Simulation summary

With r2SCAN+rVV10, we obtain for a gain peak (mostly the O-H stretch of hydrogen-bonded OH bonded to Si; the higher in wavenumber of 2 such) in the infrared difference spectrum (after less before, reacting groups only, field normal to the surface, 20 cm-1 line width) of the step O-SiMe3* + SiH(NMe2)3 → O-SiH(NMe2)2* + SiMe3(NMe2) (earlier: SiMe3(NMe2) binds at O-H and loses NMe2 as HNMe2) on α-cristobalite SiO2(101) slab bearing 4.9 single silanols (≡Si-OH) per square nanometer of surface (simulation cell of 1.6 nm²) (remark: not checked against measurements; the product may have lower forms) an IR intensity gain per cell, expressed as a single line of equal peak height of 16 km/mol.